formula	symmetry	case	functional	remark	result
CH₃CNCH₂/NiSi(010) (Ni/Si-terminated, axis convention b < a < c)	-	-	r²SCAN+rVV10//rev-vdW-DF2	the same calculation in rev-vdW-DF2 missed its lab check	ΔE_form with CH₄, NH₃ and H₂ gases as the energy reference 2.53 eV
WSi2	I4/mmm	interstitial Ge	RPBE on r²SCAN geometries	not checked against measurements; may not be converged with the cell's size; it pushes an atom of Si off its site	Ge defect formation energy (reference: elemental bulk Ge) 6.67 eV
As1 Ga1	F4̄3m	nitrogen on the arsenic sublattice at the As core of an undissociated 60° perfect dislocation, Burgers vector 1/2⟨110⟩, line along ⟨110⟩, glide plane (111), core structure: glide set, with a 5/7 ring and a single period, one defect per 16.0 Å of line	HSE06 on r²SCAN geometries	not checked against measurements	most stable charge state at the dislocation core with the Fermi level at mid-gap 0.00 e; most stable charge state in the bulk with the Fermi level at mid-gap 0.00 e
gas-phase oxidative addition of GeH₄ to Ru(CH₂CHCHCH₂)(CO)₂ to form RuH(CH₂CHCHCH₂)(GeH₃)(CO)₂	-	-	ωB97M-V//ωB97X-D3(BJ)	this method missed its lab check on transition metals' reaction enthalpies; a species has a lower, rearranged form	enthalpy change of the reaction at 298 K -111.7 kJ/mol; Gibbs free energy change for the reaction at 100 °C and 1 bar -53.4 kJ/mol; Gibbs free energy change for the reaction at 200 °C and 1 bar -37.6 kJ/mol; Gibbs free energy change for the reaction at 300 °C and 1 bar -21.9 kJ/mol; Gibbs free energy change for the reaction at 400 °C and 1 bar -6.4 kJ/mol
amorphous In-Ga-O with In:Ga = 1:2	-	O atom (neighbours Ga at 1.86 Å (which has 4 O), Ga at 1.86 Å (4 O), In at 2.19 Å (5 O); 3.72 Å from the defect) at an O vacancy (charge 0; the missing O was bonded to 1 In and 2 Ga; nearest metals Ga at 1.6 Å, In at 1.7 Å, Ga at 1.9 Å, Ga at 3.0 Å and Ga at 3.4 Å), broadening of 1 eV, energy axis shifted so the ZnO peak matches experiment	r²SCAN with a full core hole	such values missed their lab check; a learned potential made the glass	O K-edge absorption threshold (taken at a cross-section of 0.25 Mb) 532.30 eV; O K-edge XAS centroid (528–548 eV) 538.74 eV; E_peak (O K-edge XAS, peak 1 of 4) 533.6 eV; hν at the 2nd of 4 O K-edge absorption maxima 537.7 eV; energy of the 3rd of 4 peaks in the O K-edge XAS spectrum 541.6 eV; photon energy of the 4th of 4 absorption maxima at the oxygen K edge 545.8 eV
Al3 Nb1	I4/mmm	vacancy-mediated Os diffusion, occupying the Al lattice site, associated with a missing Al atom	r²SCAN	-	net atomic charge of Os from Bader analysis, lowest-energy state -3.17 e; magnetic moment of Os in the lowest-energy state 0 Bohr magnetons; ground-state relaxation volume -2.6 Å³; minimum Os-Nb distance in the ground state 2.62 Å; minimum Os-Al distance in the ground state 2.65 Å
diamond cubic Si	Fd-3m	As on Si's site next to Se on Si's site, charge 0, spin 1/2, about C3v symmetry, nucleus: Se with 3 Si at 2.41 Å, part of the defect, 2.41 Å from the atom with the most spin	HSE06	probably depends on the cell's size; the isotropic part lacks core polarization; in a test radical the isotropic part was over 25% off the all-electron value	principal value of A(⁷⁷Se) with the smallest absolute value 971 MHz; intermediate-magnitude principal value of the ⁷⁷Se hyperfine tensor 971 MHz; largest-magnitude principal Se-77 HFCC 1013 MHz
Mo atom dissolved interstitially in amorphous TiO₂	-	charge q = +6, average of all cells	DD-PBE0 on r²SCAN geometries	not checked against measurements; a learned potential made the glass; a saddle is unconfirmed; a lower path may be missing	migration barrier over 10 Å from the lowest-energy site 4.25 eV
one H2 molecule on free-standing monolayer 1H-MoS2 with a vacancy of one Mo and three of its S neighbours (cut from the upper face)	-	-	r²SCAN+rVV10	r2SCAN+rVV10 missed its lab check on the few such cases measured; the defect has reconstructed, with an atom moved to another site; one such state, which may not be the lowest	E(chemisorbed) − E(free gas) 0.191 eV
zircon-type ZrSiO₄	-	Cd_{Zr} center	r²SCAN with HSE06 band edges + a polaron self-interaction correction	a charge may not be stable; the host's gap may be too narrow; the carriers probably lie mostly on the host's atoms	trap level Et − Ev (−/2−) 1.42 eV; trap depth Ec − Et (−/2−) 5.03 eV
bare Rh(111) substrate	-	ordered monolayer of the carboxylic acid C12H22O2 (R-COOH → RCOO* + ½ H2, R = undec-10-enyl)	BEEF-vdW on rev-vdW-DF2 geometries	this kind of calculation missed its lab check	coverage Γ of lowest E per molecule (tested at 4.02, 4.6 and 5.36) 4.02 molecules/nm²
reaction NiCp(NO)(g) + 4 SiH3Cl(g) → NiSi2(s) + 2 SiCl2(g) + 2 C2H2(g) + CO(g) + 5 H2(g) + NH3(g)	-	-	CCSD(T) with measured sublimation enthalpies and rev-vdW-DF2's formation energy of the solid	-	ΔrH(298 K) 2.92 eV
Re adatom on a free-standing 1T-ZrS₂ monolayer containing a single top-layer S vacancy	-	at the transition state for crossing the sheet	r²SCAN+rVV10	-	height above the mid-plane of the sheet -0.03 Å; Bader charge on the Re atom -0.24 e; m_Hirshfeld(Re) 0.45 Bohr magnetons; total spin moment of the cell 1 Bohr magnetons; shortest Re–S interatomic distance 2.39 Å; shortest Re–Zr interatomic distance 2.41 Å
cassiterite (SnO₂)	-	Mo_{Sn} center, charge 0, spin 1, about C2h symmetry, nucleus: Sn with 6 O at 2.06 to 2.09 Å, 3.72 Å from the atom with the most spin, mean of 4 alike	HSE06	-	site spin magnetisation (Voronoi-cell integration) 0.005 electrons; integrated s spin density inside the atomic PAW sphere 0.004 electrons; atomic p spin population ρp (PAW sphere) 0.003 electrons; d contribution to the site's PAW-sphere spin magnetisation 0.001 electrons
cubic Y₂O₃	-	(Ca_{Y} + Hf_{Y}) complex, charge +1, spin 1/2, on the Y site with 6 O at a mean 2.28 Å and the Y site with 6 O at a mean 2.28 Å, about C1 symmetry, nucleus: O with 3 Y at 2.24 to 2.29 Å and 1 Ca at 2.35 Å, 2.95 Å from the atom with the most spin	HSE06	-	isotropic ¹⁷O HFCC -2.90 MHz; A_dip(¹⁷O) (A∥ = A_iso + 2A_dip) -4.59 MHz; oxygen-17 quadrupole coupling constant (QCC) 0.82 MHz; η 0.79; site spin magnetisation (Voronoi-cell integration) 0.025 electrons; integrated s spin density inside the atomic PAW sphere 0.001 electrons
lutetium–rhenium neutral-atom pair in isolation	-	most stable electronic state found, plus sign indicates excess positive charge on the Re side	scalar-relativistic r²SCAN	-	electric dipole moment at an internuclear distance of 0.9 Å 0.43 D; electric dipole moment at an internuclear distance of 1 Å 0.52 D; electric dipole moment at an internuclear distance of 1.1 Å 0.40 D; electric dipole moment at an internuclear distance of 1.2 Å 0.08 D; electric dipole moment at an internuclear distance of 1.3 Å -0.37 D; electric dipole moment at an internuclear distance of 1.4 Å -0.90 D
a 3-layer stack of α-In2Se3 (fourfold side down) in AbBcA CaAbC BcCaB stacking	-	sites lettered from the bottom, anions in capitals	LDA	not checked against measurements; rough, as the gap is nearly or fully closed; the LDA lacks long-range dispersion	Eb per interface 11.65 meV Å⁻²
B1 MgO	-	Cd_{Mg} center, charge +1, spin 1/2, about D2h symmetry, nucleus: O with 5 Mg at 2.03 to 2.12 Å and 1 Cd at 2.22 Å, 3.08 Å from the atom with the most spin, mean of 2 alike	PBEsol on HSE06 geometries	-	isotropic ¹⁷O HFCC 2.50 MHz; A_dip(¹⁷O) (A∥ = A_iso + 2A_dip) -1.06 MHz; oxygen-17 quadrupole coupling constant (QCC) -0.92 MHz; site spin magnetisation (Voronoi-cell integration) 0.004 electrons
amorphous Ga-Zn-O with Ga:Zn = 1:1	-	Ga atom (bonded to 5 O; 3.73 Å from the defect) at an O vacancy (charge 0; the missing O was bonded to 1 Ga and 2 Zn; nearest metals Ga at 1.5 Å, Zn at 1.6 Å, Zn at 1.7 Å, Zn at 3.5 Å and Zn at 3.6 Å)	r²SCAN	such values missed their lab check; a learned potential made the glass	⁷¹Ga quadrupolar coupling constant C_Q 22.9 MHz; quadrupole asymmetry parameter η 0.59
β-Si₃N₄	-	(C_{N} + Va_{N}) complex, on N bonded to 3 Si at 1.73 Å on average and N bonded to 3 Si at 1.74 Å on average, magnetization 1 μB per cell at charge -1 and 0 μB per cell at charge -2, not the lowest-energy form at charge -2	HISS	the pair isn't bound at some charges; such values missed their lab check	vertical emission energy for recombination of a conduction band electron with the defect in charge state -1 0.93 eV; optical ionization energy (vertical) for electron detrapping from charge -2 3.37 eV; vertical emission energy for radiative hole capture at charge state -2 3.25 eV; vertical hole photoionization energy of the defect in charge state -1 5.69 eV
Al3 As4 In1	P4̄3m	Na_{In} center, atomically ordered alloy, each species in equilibrium with its pure elemental phase	r²SCAN with HSE06 band edges	not checked against measurements	defect formation energy at mid-gap 1.71 eV; favored charge state for the Fermi level at the gap center -2 e
low-cristobalite SiO₂(101) carrying 4.9 single (Q³) SiOH groups per 100 Å²	-	reaction O-H* + Si(OEt)4 + H2O → O-Si(OEt)3* + EtOH + H2O (first ligand exchange), A_cell = 1.63 nm²	rev-vdW-DF2//r²SCAN+rVV10	not checked against measurements	co-adsorption energy of both molecules before reaction, negative if bound -1.96 eV; net energy change from isolated reactants to isolated products -0.77 eV; E_rxn at the preferred site among those considered (non-interacting reactants to non-interacting products) -0.97 eV; net energy change for adsorption plus surface reaction, starting from separated reactants and excluding product desorption -1.82 eV; E_des (both gaseous products) 1.05 eV
Mo	Im-3m	Ru-F pair (Ru on Mo's site and F off-centre on a vacant Mo site), 108-site supercell	PBEsol on rescaled r²SCAN geometries	not checked against measurements; may include binding to the vacancy beside F; only an order of magnitude, with no vibrational entropy	log₁₀ K_pair at 100 °C (dilute-limit equilibrium ratio of pair concentration to the product of isolated-solute concentrations, all per host atom) 5.9; log₁₀ K_pair at 400 °C (dilute-limit equilibrium ratio of pair concentration to the product of isolated-solute concentrations, all per host atom) 3.7
amorphous In-Ga-O with In:Ga = 1:5	-	O atom (bonded to 3 Ga; 2.94 Å from the defect) at an O vacancy (charge 0; the missing O was bonded to 1 In and 2 Ga; nearest metals Ga at 1.6 Å, Ga at 2.1 Å, In at 2.2 Å, Ga at 3.0 Å and Ga at 3.3 Å)	LAK on r²SCAN geometries	such values missed their lab check; a learned potential made the glass	C_Q (e²qQ/h) of ¹⁷O 4.92 MHz